Calculated properties

Within DFT (r2SCAN), Ca2 In6 Pt1 (P-3m1) is found to have a wavelength of the reflectance dip of 460 nm and a reflectance at the dip of 56 %.

Ag5 F12 Rh2 (C2/m) was studied in DFT (r2SCAN), where its number of 4d electrons per silver atom in filled states equals 9.8, its band center ε_4d − E_VBM of occupied Ag states equals -1.33 eV, its number of 4d electrons per rhodium atom in filled states equals 7.1, its band center ε_4d − E_VBM of occupied Rh states equals -2.59 eV, its number of 2p electrons per fluorine atom in filled states equals 5.6 and its band center ε_2p − E_VBM of occupied F states equals -4.63 eV.

FeVO4 (Cmcm) was studied in r2SCAN+U, where its hole effective mass along the a axis equals 1.5 m₀, its hole effective mass along c equals 2.6 m₀ and its b-axis hole mass mh,b equals 2.8 m₀.

Within hybrid DFT (HSE06), C15H17BrO3S (P-1) is found to have a calculated Eg of 4.29 eV.

Nb2 Rh1 V3 (P6_3/mmc) was studied in DFT (r2SCAN), where its formation enthalpy equals -0.25 eV per atom.

Within DFT (r2SCAN), CaIrZn3 (P4/nmm) (remark: metallic, and in good metals electrons carry most of the heat) is found to have a bulk-to-shear modulus ratio of 3.49, a longitudinal elastic wave velocity (vl) of 3.70 km s⁻¹, a transverse wave speed cT of 1.69 km s⁻¹, an average sound velocity of 1.90 km s⁻¹, a Debye temperature (ΘD) of 211 K and a glass limit of κ_lat of 0.55 W/mK.

Within DFT (r2SCAN), O9 S2 Ta2 (P2_1/c) is found to have a mean atomic volume of 14.0 Å3/atom.

Within r2SCAN+rVV10, Br6 Na1 Sr2 Tl1 (R3) is found to have a valence-band hole effective mass within the ab plane of 5.0 m₀ and a hole effective mass along c of 6.2 m₀.